Simulation summary

r2SCAN-D4/SMD//B3LYP-D4 predicts that the aqueous cleavage of the Si-H bond of Si(SiH3)(CH3)(OH)-H (a cluster model of silicon with carbon) by F⁻ (3 further explicit waters, etchant at 1 mol/L, associative path) (remark: this method missed its lab check; in ωB97M-V/SMD it lies below a neighboring minimum, so is no barrier from that side) has a Gibbs energy of the first transition state relative to the separated reactants (Si-F forms, 25 °C) of 46.5 kJ/mol and a Gibbs energy of the third transition state relative to the separated reactants (H transfer, 25 °C) of 48.5 kJ/mol.
ωB97M-V/C-PCM//B3LYP-D4 gives the aqueous cleavage of the Si-Sb bond of SiH2(OH)-SbH2 (a cluster model of antimony-doped silicon) by HF2⁻ (3 further explicit waters, etchant at 1 mol/L, associative path) (remark: this method missed its lab check; the vibrations don't confirm a saddle) a Gibbs energy of the first transition state relative to the separated reactants (Si-F forms, 25 °C) of 47.3 kJ/mol.
ωB97M-V/C-PCM//B3LYP-D4 gives Ga–As bond oxidation in Ga(OH)$_2$(H$_2$O)-AsH$_2$ (GaAs cluster model) by aqueous H$_2$O$_2$ (4 further explicit waters, etchant at 1 mol/L, multistep oxidation) (remark: this method missed its lab check; probably too high, as this functional overestimates saddles with a long O-O bond; includes the metal's uptake of water; the metal may hold too few waters) a Gibbs energy of the first transition state relative to the separated reactants (As-O forms, O-O breaks and 2 H transfers, 25 °C) of 109.9 kJ/mol.
LC-ωPBE-D3(BJ)/SMD//B3LYP-D4 predicts that the aqueous cleavage of the Si-Br bond of SiH2(SiH3)-Br (a cluster model of silicon after a halogen's etch) by HF2⁻ (3 further explicit waters, etchant at 1 mol/L, associative path) (remark: this method missed its lab check; no saddle was found, so a constrained structure stands in for it; in ωB97M-V/SMD it lies below a neighboring minimum, so is no barrier from that side) has a Gibbs energy of the first transition state relative to the separated reactants (Si-F forms, 25 °C) of 28.7 kJ/mol.
DLPNO-CCSD(T)/CBS//B3LYP-D4 plus ωB97M-V/SMD solvation predicts that the HF-facilitated reaction of water with SiH$_3$-F that breaks the Si–F bond in aqueous solution (3 further explicit waters, etchant at 1 mol/L, associative path) (remark: this method missed its lab check; no saddle was found, so a constrained structure stands in for it) has a Gibbs energy of the first transition state relative to the separated reactants (Si-O forms, 25 °C) of 29.4 kJ/mol.
ωB97M-V/SMD//B3LYP-D4 predicts that the aqueous cleavage of the Sn-O bond of Sn(CH3)(OH)2-OSn(OH)2CH3 (a cluster model of a tin-oxo resist) by oxalic acid (3 further explicit waters, etchant at 1 mol/L, a path on which the metal first binds the new group) (remark: this method missed its lab check; no saddle was found, so a constrained structure stands in for it; includes the metal's uptake of water; the metal may hold too few waters; forms with a further bridge, which can be much lower, were left out) has a Gibbs energy of the first transition state relative to the separated reactants (Sn-O forms, 25 °C) of 0.8 kJ/mol.
ωB97M-V/C-PCM//B3LYP-D4 predicts that the aqueous cleavage of the Si-N bond of Si(OSiH3)(NH2)2-NHSiH3 (a cluster model of silicon oxynitride) by water (helped by H3PO4) (3 further explicit waters, etchant at 1 mol/L, associative path) (remark: this method missed its lab check; no saddle was found, so a constrained structure stands in for it) has a Gibbs energy of the first transition state relative to the separated reactants (Si-O forms, 25 °C) of 43.4 kJ/mol.
ωB97M-V/C-PCM//B3LYP-D4 predicts that HF$_2$⁻-induced splitting of Si(OSiH$_3$)F$_2$-OSiH$_3$ (SiO$_2$ model cluster) at its Si–O bond under aqueous conditions (3 further explicit waters, etchant at 1 mol/L, associative path) (remark: this method missed its lab check; in ωB97M-V/SMD it lies below a neighboring minimum, so is no barrier from that side) has a Gibbs energy of the first transition state relative to the separated reactants (Si-F forms, 25 °C) of 29.5 kJ/mol.
PBE0-D3(BJ)/SMD//B3LYP-D4 gives the aqueous cleavage of the Si-H bond of SiH-H on an edge of a ten-atom cage cut from silicon and capped with H, as on a (100) face (a cluster model of silicon) by HF (3 further explicit waters, etchant at 1 mol/L, associative path) (remark: this method missed its lab check; in ωB97M-V/SMD it lies below a neighboring minimum, so is no barrier from that side) a Gibbs energy of the first transition state relative to the separated reactants (Si-F forms and 2 H transfers, 25 °C) of 71.6 kJ/mol.
r2SCAN-D4/SMD//B3LYP-D4 gives the aqueous cleavage of the Si-C bond of Si(OH)3-CH2OH (a cluster model of a low-k film, as made or after a plasma) by water (3 further explicit waters, in pure water, associative path) (remark: this method missed its lab check; in ωB97M-V/SMD it lies below a neighboring minimum, so is no barrier from that side) a Gibbs energy of the first transition state relative to the separated reactants (Si-O forms and 2 H transfers, 25 °C) of 64.3 kJ/mol.
ωB97M-V/C-PCM//B3LYP-D4 predicts that the aqueous cleavage of the Si-P bond of SiH2(OH)-PH2 (a cluster model of phosphorus-doped silicon) by HF2⁻ (3 further explicit waters, etchant at 1 mol/L, associative path) (remark: this method missed its lab check; no saddle was found, so a constrained structure stands in for it) has a Gibbs energy of the first transition state relative to the separated reactants (Si-F forms, 25 °C) of 56.6 kJ/mol.
PBE0-D3(BJ)/SMD//B3LYP-D4 gives Si-H bond breaking in SiHF$_2$-H (etch species: OH⁻, solvent: water) (3 further explicit waters, etchant at 1 mol/L, associative path) (remark: this method missed its lab check; no saddle was found, so a constrained structure stands in for it) a Gibbs energy of the first transition state relative to the separated reactants (Si-O forms and H transfer, 25 °C) of 32.5 kJ/mol and a Gibbs energy of the third transition state relative to the separated reactants (Si-O forms and H transfer, 25 °C) of 9.5 kJ/mol.
LC-ωPBE-D3(BJ)/SMD//B3LYP-D4 predicts that the aqueous cleavage of the Sn-O bond of Sn(OH)3-OIn(OH)2(H2O) (a cluster model of an oxide of In, Ga, Zn or Sn, such as IGZO or ITO) by oxalic acid (3 further explicit waters, etchant at 1 mol/L, a path on which the metal first binds the new group) (remark: this method missed its lab check; the vibrations don't confirm a saddle; includes the metal's uptake of water; the metal may hold too few waters; forms with a further bridge, which can be much lower, were left out) has a Gibbs energy of the first transition state relative to the separated reactants (Sn-O forms, 25 °C) of -13.9 kJ/mol.
PBE0-D3(BJ)/SMD//B3LYP-D4 predicts that the hydrolysis of the Si–H bond of the silicon cluster model SiH(SiH$_3$)$_2$-H in water (4 further explicit waters, in pure water, associative path) (remark: this method missed its lab check; in ωB97M-V/SMD it lies below a neighboring minimum, so is no barrier from that side) has a Gibbs energy of the first transition state relative to the separated reactants (Si-O forms and 2 H transfers, 25 °C) of 107.9 kJ/mol.
r2SCAN-D4/SMD//B3LYP-D4 gives the aqueous oxidation of the Si-Si bond of SiF-Si at a corner of a ten-atom cage cut from silicon and capped with H, as on a (111) face (a cluster model of silicon) by peracetic acid (3 further explicit waters, etchant at 1 mol/L, multistep oxidation) (remark: this method missed its lab check; in ωB97M-V/SMD it lies below a neighboring minimum, so is no barrier from that side) a Gibbs energy of the first transition state relative to the separated reactants (Si-O forms and H transfer, 25 °C) of 62.1 kJ/mol.
ωB97M-V/SMD//B3LYP-D4 gives aq. ClO⁻ oxidation of Si(SiH$_3$)F$_2$-SiH$_3$ (Si-Si bond, Si cluster model) (3 further explicit waters, etchant at 1 mol/L, multistep oxidation) (remark: this method missed its lab check; no saddle was found, so a constrained structure stands in for it) a Gibbs energy of the first transition state relative to the separated reactants (Si-O forms, 25 °C) of 35.7 kJ/mol.